Calculated properties

| compound | space group | system | theory | theoretical band gap [eV] |
|---|---|---|---|---|
| RaO | P63/mmc | - | PBEsol | 2.01 |
| inverse Heusler Mn2FeGa | F-43m, No. 216 | -3% biaxial strain in the (001) plane, other dimensions held | PBEsol+DMFT | 0.00 |